Q: What does TASK give for an O vacancy near the interface of SiO₂ on Si₀.₅Ge₀.₅(001) at the in-plane lattice constant of Si (d = 2.7 Å from interface 1 into a-SiO₂, local coordination 2 × Si) (remark: one site in one model; one charge is only metastable; the same calculation in HSE06 missed its lab check)?
A: The E_t − E_v (+1/0), Si₀.₅Ge₀.₅ is -3.45 eV.

Q: What does HISS give for a Si vacancy near the interface of coherently strained Si₀.₅Ge₀.₅ on a Si(001) substrate (Si side of interface 1, 0.7 Å in, 1×Ge + 3×Si bonding) (remark: one site in one model; one charge is only metastable; the defect moves or rebonds away from this site; a nearby site is lower; a lower state of another sort isn't counted; the same calculation in HSE06 missed its lab check)?
A: The E_t − E_v (0/-1), Si₀.₅Ge₀.₅ is -0.12 eV.

Q: What does r2SCAN give for a Si dangling bond (backed by one Ge, one O and one Si) near the interface of HfO₂/SiO₂ on Si₀.₅Ge₀.₅(001) strained to Si (0.4-Å depth in Si₀.₅Ge₀.₅ relative to interface 4, where the lower (001) face of Si₀.₅Ge₀.₅ meets SiO₂) (remark: one site in one model; the same calculation in HSE06 failed its lab check on Si and SiC)?
A: The E_t − E_v (0/-1), Si₀.₅Ge₀.₅ is 0.31 eV.